Computed values

r2SCAN run on Ge2Sb2Se2Te3 (#8), under biaxial strain of +0.75% in the (100) plane finished: total energy per atom referenced to zero strain = 2.548 meV atom⁻¹, ⟨σ_∥⟩ (tension positive) = 0.948 GPa
MACE-MPA-0 (machine-learned potential) run on LiNaTe2 (#194), under biaxial strain of -0.75% in the (0001) plane finished: total energy per atom referenced to zero strain = 0.582 meV atom⁻¹, ⟨σ_∥⟩ (tension positive) = -0.440 GPa
MACE-MPA-0 (machine-learned potential) run on Re2MoO9 (P4/mmm), -3% uniaxial strain along [110], other dimensions held finished: total energy per atom referenced to zero strain = 14.46 meV atom⁻¹, longitudinal stress in uniaxial tension (+) or compression (−) = -11.55 GPa
SevenNet-0 (machine-learned potential) run on TaTiC2 (#166), under biaxial strain of +1% in the (0001) plane finished: total energy per atom referenced to zero strain = 2.645 meV atom⁻¹, ⟨σ_∥⟩ (tension positive) = 3.939 GPa
PET-OMAD-S+D3(BJ) (machine-learned potential) run on cesium silver antimony chloride double perovskite, +2% biaxial (110) strain at constant perpendicular cell length finished: total energy per atom referenced to zero strain = 4.941 meV atom⁻¹, ⟨σ_∥⟩ (tension positive) = 1.314 GPa
PET-OMat-S+D3(BJ) (machine-learned potential) run on InGaAl2N4 (P3m1), +2% biaxial strain in the (0001) plane finished: total energy per atom referenced to zero strain = 10.39 meV atom⁻¹, ⟨σ_∥⟩ (tension positive) = 6.718 GPa
PET-OMAD-S (machine-learned potential) run on IrV3O6 (R3m), +3% biaxial strain in the (0001) plane, other dimensions held finished: total energy per atom referenced to zero strain = 36.93 meV atom⁻¹, ⟨σ_∥⟩ (tension positive) = 9.275 GPa
PBE run on Cd3SSeTe (#44), +2% biaxial (001) strain at constant perpendicular cell length finished: total energy per atom referenced to zero strain = 5.975 meV atom⁻¹, ⟨σ_∥⟩ (tension positive) = 1.738 GPa
MACE-MPA-0 (machine-learned potential) run on lead(II) oxide (PbO), sheet, uniaxial ΔL/L_0 = +6% along the in-plane direction orthogonal to a shortest lattice vector finished: total energy per atom referenced to zero strain = 1.599 meV atom⁻¹, uniaxial stress as force per unit width (positive for tension) = 0.298 N/m
PBE run on ZnMgO2 (#123), -1.5% axial strain in the [110] direction finished: total energy per atom referenced to zero strain = 1.402 meV atom⁻¹, longitudinal stress in uniaxial tension (+) or compression (−) = -3.219 GPa
SevenNet-0 (machine-learned potential) run on WHfLi2O6 (#146), -1.5% axial strain in the [0001] direction finished: total energy per atom referenced to zero strain = 1.273 meV atom⁻¹, longitudinal stress in uniaxial tension (+) or compression (−) = -2.443 GPa
SevenNet-0+D3(BJ) (machine-learned potential) run on AlSc3N4 (#215), +0.75% axial strain in the [110] direction finished: total energy per atom referenced to zero strain = 0.346 meV atom⁻¹, longitudinal stress in uniaxial tension (+) or compression (−) = 1.108 GPa
PET-OMat-S (machine-learned potential) run on TiNbRu2 (P4/mmm), +2.4% shear strain between [110] and [001] finished: total energy per atom referenced to zero strain = 2.283 meV atom⁻¹, shear stress = 1.997 GPa
PBEsol run on InSc2YN4 (#119), -2% axial strain in the [001] direction finished: total energy per atom referenced to zero strain = 4.920 meV atom⁻¹, longitudinal stress in uniaxial tension (+) or compression (−) = -6.427 GPa
PET-OMat-S (machine-learned potential) run on Ni3Co3MoTa (#6), under biaxial strain of -2.25% in the (001) plane finished: total energy per atom referenced to zero strain = 16.98 meV atom⁻¹, ⟨σ_∥⟩ (tension positive) = -10.41 GPa
PET-MAD-S 1.6 (machine-learned potential) run on InScN2 (#12), under biaxial strain of -2% in the (001) plane finished: total energy per atom referenced to zero strain = 12.99 meV atom⁻¹, ⟨σ_∥⟩ (tension positive) = -8.930 GPa
PET-OMat-S (machine-learned potential) run on Ni2Ti2GeSi (#11), under biaxial strain of +1% in the (010) plane finished: total energy per atom referenced to zero strain = 1.779 meV atom⁻¹, ⟨σ_∥⟩ (tension positive) = 2.109 GPa
LDA run on alpha-PbO2 (Pbcn), +2% biaxial strain in the (100) plane, other dimensions held (remark: doubtful: it relaxed to a cell whose proportions differ from the given one's by over 8%) finished: total energy per atom referenced to zero strain = 5.596 meV atom⁻¹, ⟨σ_∥⟩ (tension positive) = 3.151 GPa
PBE+D3(BJ) run on ZnMg2Cl6 (#12), +2% biaxial (100) strain at constant perpendicular cell length finished: total energy per atom referenced to zero strain = 2.358 meV atom⁻¹, ⟨σ_∥⟩ (tension positive) = 1.022 GPa
LDA run on W2SSe3 (#156), under biaxial strain of -0.75% in the (0001) plane finished: total energy per atom referenced to zero strain = 1.788 meV atom⁻¹, ⟨σ_∥⟩ (tension positive) = -2.071 GPa
PET-OMAD-S (machine-learned potential) run on GaIn4CuS8 (#216), under biaxial strain of +1% in the (111) plane finished: total energy per atom referenced to zero strain = 1.719 meV atom⁻¹, ⟨σ_∥⟩ (tension positive) = 1.352 GPa
SevenNet-0 (machine-learned potential) run on RuCo2NiSi8 (C2/m), +0.5% biaxial strain in the (010) plane finished: total energy per atom referenced to zero strain = 0.141 meV atom⁻¹, ⟨σ_∥⟩ (tension positive) = 0.302 GPa
PBEsol run on hessite (silver telluride), under biaxial strain of -1.5% in the (010) plane finished: total energy per atom referenced to zero strain = 3.658 meV atom⁻¹, ⟨σ_∥⟩ (tension positive) = -1.815 GPa
MACE-MPA-0 (machine-learned potential) run on NiRuGeSi (#6), under biaxial strain of -2% in the (001) plane finished: total energy per atom referenced to zero strain = 9.175 meV atom⁻¹, ⟨σ_∥⟩ (tension positive) = -5.502 GPa
r2SCAN+rVV10 run on indium sulfide (In2S3) (#166), under biaxial strain of +0.75% in the (0001) plane finished: total energy per atom referenced to zero strain = 1.148 meV atom⁻¹, ⟨σ_∥⟩ (tension positive) = 1.130 GPa
SevenNet-l3i5 (machine-learned potential) run on TiWN2 (P-6m2), +2% biaxial strain in the (0001) plane, other dimensions held (remark: doubtful: it relaxed to a cell whose proportions differ from the given one's by over 8%) finished: total energy per atom referenced to zero strain = 15.46 meV atom⁻¹, ⟨σ_∥⟩ (tension positive) = 12.46 GPa
PBE run on NaLiNb2O6 (R3), +1.6% biaxial strain in the (0001) plane finished: total energy per atom referenced to zero strain = 5.047 meV atom⁻¹, ⟨σ_∥⟩ (tension positive) = 4.327 GPa
PBEsol run on Zn6S2Se3Te (#8), -1.2% axial strain in the [010] direction finished: total energy per atom referenced to zero strain = 0.834 meV atom⁻¹, longitudinal stress in uniaxial tension (+) or compression (−) = -0.998 GPa
PBE+D3(BJ) run on CuInI4 (P-3m1), -2.4% biaxial strain in the (0001) plane finished: total energy per atom referenced to zero strain = 5.817 meV atom⁻¹, ⟨σ_∥⟩ (tension positive) = -1.298 GPa
PET-OMat-S (machine-learned potential) run on NbInC2 (#186), under biaxial strain of -1.2% in the (11-20) plane finished: total energy per atom referenced to zero strain = 2.595 meV atom⁻¹, ⟨σ_∥⟩ (tension positive) = -2.230 GPa
PET-OMAD-S (machine-learned potential) run on Al5P4As (#82), under biaxial strain of -3% in the (001) plane finished: total energy per atom referenced to zero strain = 13.91 meV atom⁻¹, ⟨σ_∥⟩ (tension positive) = -3.702 GPa
PBEsol run on Zn3CdSe2Te2 (#6), under biaxial strain of -1.2% in the (001) plane finished: total energy per atom referenced to zero strain = 2.502 meV atom⁻¹, ⟨σ_∥⟩ (tension positive) = -1.132 GPa